1. Ag4Mn3Te8 (space group R-3m): r²SCAN+rVV10 5p-projected electron count per Te site in the occupied bands 4.6, centroid of the occupied Te 5p PDOS (EF = 0) -2.92 eV
2. PdAu2Sn4 (space group C2/m): r²SCAN 4d-projected electron count per Pd site in the occupied bands 9.3, centroid of the occupied Pd 4d PDOS (EF = 0) -3.67 eV, 5d-projected electron count per Au site in the occupied bands 9.6, centroid of the occupied Au 5d PDOS (EF = 0) -5.18 eV, 5s-projected electron count per Sn site in the occupied bands 1.6, centroid of the occupied Sn 5s PDOS (EF = 0) -7.12 eV